DFT results

Task: estimate the r2SCAN result for ZrY<sub>5</sub>N<sub>6</sub> (C2/m).
Answer: net moment 0.0 μB per atom